DFT results

We ran r2SCAN on B2PAs in P-4m2 (+4.5% shear strain between [100] and [001]) and found that its mean distance to the nearest neighbour is 1.979 Å, its shortest distance from As to its first shell of neighbours is 2.025 Å and its longest distance from As to its first shell of neighbours is 2.082 Å.